Simulation summary

Q: What does r2SCAN meta-GGA give for Mg2AgGa (space group P4/mmm, No. 123)?
A: The resistivity–mean free path product along the worst axis is 11.0 ×10⁻¹⁶ Ω m².

Q: What does r2SCAN meta-GGA give for LiIrIn2 (space group Fm-3m, No. 225)?
A: The formation enthalpy is -0.4 eV/atom.